Calculated properties

At the transition-state theory on rev-vdW-DF2//r2SCAN+rVV10 level, aniline adsorbed on pristine RuO₂(110) (1.18 nm² supercell, gas pressure 10 Pa) (remark: this method missed its lab check on desorption; its electronic state is in doubt; r2SCAN+rVV10's magnetism here may be an artefact) shows a log10 of the equilibrium fractional coverage by the intact molecule, ignoring reactions (250 °C) of 0.0.

According to transition-state theory on optB88-vdW//r2SCAN+rVV10, tetrakis(dimethylamido)hafnium adsorbed on a full inhibitor layer of 3-hexyne (bound by hexyne → C6H9* + ½ H2; 3.4 per nm²), less one molecule per cell, on bare Co(0001) (1.47 nm² cell, gas at 10 Pa) (remark: not checked against measurements; with estimated vibrations) has a log10 of the equilibrium fractional coverage by the intact molecule, ignoring reactions (250 °C) of -6.1.

At the transition-state theory on HSE06-D3(BJ)//r2SCAN+rVV10 level, MoF6 adsorbed on Cu2O(100) with 5.6 bridging OH per nm² (a model of copper's native oxide) (1.43 nm² cell, gas at 10 Pa) (remark: not checked against measurements; a structure isn't fully relaxed; an electron probably moves on adsorption; its electronic state is in doubt; the adsorbed molecule is an ion) shows a log10 of the equilibrium fractional coverage by the intact molecule, ignoring reactions (250 °C) of 0.0.

According to transition-state theory on optB88-vdW//r2SCAN+rVV10, isopropanol adsorbed on clean tungsten (110) surface (1.13 nm² supercell, gas pressure 10 Pa) (remark: not checked against measurements) has a log10 of the equilibrium fractional coverage by the intact molecule, ignoring reactions (250 °C) of -2.3.

At the transition-state theory on HSE06-D3(BJ)//r2SCAN+rVV10 level, tricarbonyl(trimethylenemethane)ruthenium adsorbed on a full inhibitor layer of 1,3-dimethylimidazol-2-ylidene (bound by IMe + H* → C5H9N2*; 0.7 per nm²) on methylated amorphous SiO2 (a model of SiOCH), with 2.8 Si-CH3 and 1.4 OH per nm² (1.45 nm² cell, gas at 10 Pa) (remark: not checked against measurements; one patch of a glass that a learned potential made; the slab may have a lower form; with estimated vibrations) shows a log10 of the equilibrium fractional coverage by the intact molecule, ignoring reactions (250 °C) of -8.9.

At the transition-state theory on rev-vdW-DF2//r2SCAN+rVV10 level, NH3 adsorbed on a full inhibitor layer of (dimethylamino)trimethylsilane (bound by SiMe3(NMe2) → SiC5H14N* + ½ H2; 1.9 per nm²) on clean ruthenium (0001) surface (1.57 nm² supercell, gas pressure 10 Pa) (remark: r2SCAN+rVV10 missed its lab check on layers' densities and losses) shows a log10 of the equilibrium fractional coverage by the intact molecule, ignoring reactions (250 °C) of -6.3.

At the transition-state theory on rev-vdW-DF2//r2SCAN+rVV10 level, methylsilane adsorbed on H-terminated Si₀.₅Ge₀.₅(100)-(2×1) (one H per dimer atom) (1.22 nm² supercell, gas pressure 10 Pa) (remark: not checked against measurements; one random arrangement of the alloy) shows a log10 of the equilibrium fractional coverage by the intact molecule, ignoring reactions (250 °C) of -9.0.

At the transition-state theory on optB88-vdW//r2SCAN+rVV10 level, tetraisopropoxohafnium adsorbed on OH-covered wurtzite CoO(0001) (5.7 bridging OH/nm²) as a model for the native oxide on Co (1.40 nm² supercell, gas pressure 10 Pa) (remark: not checked against measurements; includes a rearrangement of the surface; this method nearly closes the oxide's gap) shows a log10 of the equilibrium fractional coverage by the intact molecule, ignoring reactions (250 °C) of 0.0.

According to transition-state theory on optB88-vdW//r2SCAN+rVV10, MoCl5 adsorbed on a full inhibitor layer of acetylacetone (enol) (bound by Hacac + OH* → C5H7O2* + H2O; 2.0 per nm²) on a-TiO₂ with a surface OH coverage of 4.1 per nm² (1.46 nm² supercell, gas pressure 10 Pa) (remark: not checked against measurements; one patch of a glass that a learned potential made; with estimated vibrations) has a log10 of the equilibrium fractional coverage by the intact molecule, ignoring reactions (400 °C) of -5.3.

At the transition-state theory on ωB97M-V//r2SCAN+rVV10 level, BCl3 adsorbed on H–Si(110) (every top-layer Si singly H-terminated) (1.25 nm² supercell, gas pressure 10 Pa) (remark: not checked against measurements) shows a log10 of the equilibrium fractional coverage by the intact molecule, ignoring reactions (250 °C) of -8.8.

At the transition-state theory on optB88-vdW//r2SCAN+rVV10 level, tricarbonyl(2,3-dimethylbutadiene)ruthenium adsorbed on clean molybdenum (110) surface (1.12 nm² supercell, gas pressure 10 Pa) (remark: not checked against measurements) shows a log10 of the equilibrium fractional coverage by the intact molecule, ignoring reactions (250 °C) of 0.0.

At the transition-state theory on ωB97M-V//r2SCAN+rVV10 level, isopropanol adsorbed on NH₂/NH-terminated amorphous Si₃N₄ (4.3 NH₂/nm², 4.3 NH/nm²) (1.16 nm² supercell, gas pressure 10 Pa) (remark: not checked against measurements; one patch of a glass that a learned potential made; the slab has a lower form) shows a log10 of the equilibrium fractional coverage by the intact molecule, ignoring reactions (250 °C) of -4.9.